Calculated properties

| Compound | System | Functional | Remark | Result |
|---|---|---|---|---|
| alpha-cristobalite SiO2 (101) surface, single silanol coverage 4.9 /nm² | reaction O-Sn(NMe2)3* + O3 → O-Sn(NMe2)2(NMeCH2-OOOH)* (oxidant's insertion; following O-H* + Sn(NMe2)4 → O-Sn(NMe2)3* + HNMe2; the grafted Sn is bonded to one O of the surface), slab model with a 1.63 nm² lateral cell | transition-state theory on rev-vdW-DF2//r²SCAN+rVV10 | not checked against measurements; a higher saddle may lie on the way; a lower path may exist; an electron probably moves on adsorption; one determinant describes ozone poorly; the surface has already gained unpaired spins | log10 of the rate constant of crossing the barrier in s⁻¹ (from the adsorbed state, 100 °C) 9.4; log10 of the rate constant of crossing the barrier in s⁻¹ (from the adsorbed state, 200 °C) 10.2; log10 of the rate constant of crossing the barrier in s⁻¹ (from the adsorbed state, 300 °C) 10.7; log10 of the rate constant of crossing the barrier in s⁻¹ (from the adsorbed state, 400 °C) 11.1 |
| (111) surface of silicon with one H atop every top-layer Si atom | etch step (*Si)3SiH + HF(g) + H2O(g) → (*Si)3SiF + H2(g) + H2O(g) (HF replacing H, with H2O as the proton's relay), periodic surface cell, 1.15 nm² in area | transition-state theory on ωB97M-V//r²SCAN+rVV10 with a CCSD(T) cluster correction | r2SCAN+rVV10 missed its lab check on barriers | log10 of the rate constant of crossing the barrier in s⁻¹ (from the adsorbed state, 25 °C) -13.8; log10 of the rate constant of crossing the barrier in s⁻¹ (from the adsorbed state, 250 °C) -3.5; log10 of the rate constant of crossing the barrier in s⁻¹ (from the adsorbed state, 600 °C) 2.0 |
| otherwise H-passivated Si(001)-2×1 surface | reaction CH3* + H* → CH4(g) (recombinative desorption) at facing atoms of two dimer rows (Ge-CH3 and Ge-H), slab model with a 2.36 nm² lateral cell | transition-state theory on r²SCAN+rVV10 | this method missed its lab check on barriers; a state with two lone dangling bonds may have a lower, spin-polarized form | log10 of the rate constant of crossing the barrier in s⁻¹ (from the start of the path, 400 °C) -3.6; log10 of the rate constant of crossing the barrier in s⁻¹ (from the start of the path, 600 °C) 0.2; log10 of the rate constant of crossing the barrier in s⁻¹ (from the start of the path, 800 °C) 2.7; log10 of the rate constant of crossing the barrier in s⁻¹ (from the start of the path, 1000 °C) 4.3 |
| clean AlN(10-10) | reaction N2H4(g) → N2H3* + H* (dissociative adsorption; N2H3 goes to the Al atom and H to the N atom) at two bonded surface atoms (bare Al and bare N), 1.23 nm² cell | transition-state theory on RPBE//r²SCAN+rVV10 | r2SCAN+rVV10 missed its lab check on barriers | log10 of the rate constant of crossing the barrier in s⁻¹ (from the adsorbed state, 1100 °C) 11.7; log10 of the rate constant of crossing the barrier in s⁻¹ (from the adsorbed state, 1350 °C) 12.0; log10 of the rate constant of crossing the barrier in s⁻¹ (from the adsorbed state, 1600 °C) 12.1 |
| α-Al2O3(0001), hydroxylated, 15.3 bridging OH groups/nm² | reaction O-H* + AlMe3 → O-AlMe2* + CH4 (first ligand exchange), slab model with a 1.37 nm² lateral cell | transition-state theory on r²SCAN+rVV10 | this method missed its lab check on barriers | log10 of the rate constant of crossing the barrier in s⁻¹ (from the adsorbed state, 100 °C) 2.9; log10 of the rate constant of crossing the barrier in s⁻¹ (from the adsorbed state, 200 °C) 4.9; log10 of the rate constant of crossing the barrier in s⁻¹ (from the adsorbed state, 300 °C) 6.3; log10 of the rate constant of crossing the barrier in s⁻¹ (from the adsorbed state, 400 °C) 7.2 |
| otherwise H-covered Ge(110) | reaction PH2C(CH3)3(g) → PHC(CH3)3* + H* (dissociative adsorption) at two bonded surface atoms (bare Ge and bare Ge), 1.36 nm² cell | transition-state theory on HSE06-D3(BJ)//r²SCAN+rVV10 | r2SCAN+rVV10 missed its lab check on barriers | log10 of the rate constant of crossing the barrier in s⁻¹ (from the adsorbed state, 300 °C) 3.9; log10 of the rate constant of crossing the barrier in s⁻¹ (from the adsorbed state, 400 °C) 5.2; log10 of the rate constant of crossing the barrier in s⁻¹ (from the adsorbed state, 500 °C) 6.3 |
| β-Si3N4(0001) with surface densities of 6.0 OH/nm² and 6.0 NH/nm² | etch step (*N)2(*NH)SiF + HF(g) + H2O(g) → (*N)(*NH)SiF2 + *NH + H2O(g) (HF breaking the Si-N back bond (to *N), with H2O as the proton's relay), periodic surface cell, 1.50 nm² in area | transition-state theory on rev-vdW-DF2//r²SCAN+rVV10 | r2SCAN+rVV10 missed its lab check on barriers; the surface is metastable, as it has a lower form | log10 of the rate constant of crossing the barrier in s⁻¹ (from the adsorbed state, 25 °C) -8.2; log10 of the rate constant of crossing the barrier in s⁻¹ (from the adsorbed state, 250 °C) 0.1; log10 of the rate constant of crossing the barrier in s⁻¹ (from the adsorbed state, 600 °C) 4.5 |